First-principles data

1. β-Ga2O3 in C2/m, iron–aluminum defect pair (Fe_{Ga}–Al_{Ga}), charge +1, spin 2, on the Ga site with 6 O at a mean 2.00 Å and the Ga site with 6 O at a mean 2.00 Å, about C1 symmetry, nucleus: O with 1 Fe at 1.89 Å and 3 Ga at 1.91 to 2.18 Å, 1.89 Å from the atom with the most spin: r2SCAN on HSE06 geometries (remark: the ground state is unsure) ¹⁷O CQ -3.88 MHz, Voronoi atomic spin population ρ -0.016 electrons
2. MgO in Fm-3m, Zr on Mg's site, charge 0, spin 1, about D4h symmetry, nucleus: O with 5 Mg at 1.98 to 2.12 Å and 1 Zr at 2.28 Å, 2.28 Å from the atom with the most spin, mean of 2 alike: r2SCAN on HSE06 geometries ¹⁷O CQ -0.03 MHz, Voronoi atomic spin population ρ 0.107 electrons
3. alpha-quartz SiO2 in P3_221, potassium–germanium defect pair (K_{i}–Ge_{Si}), charge 0, spin 1/2, about C1 symmetry, nucleus: O with 1 Si at 1.60 Å, 1 Ge at 1.83 Å and 1 K at 2.88 Å, 1.83 Å from the atom with the most spin: r2SCAN on HSE06 geometries (remark: this charge is never the stable one) ¹⁷O CQ -5.51 MHz, Voronoi atomic spin population ρ 0.022 electrons
4. monoclinic ZrO2 in P2_1/c, tantalum–chlorine defect pair (Ta_{Zr}–Cl_{O}), charge 0, spin 1, on the O site with 3 Zr at a mean 2.09 Å, about C1 symmetry, nucleus: O with 2 Zr at 2.05 to 2.08 Å and 1 Ta at 2.14 Å, 2.14 Å from the atom with the most spin: r2SCAN on HSE06 geometries ¹⁷O CQ -1.98 MHz, Voronoi atomic spin population ρ 0.064 electrons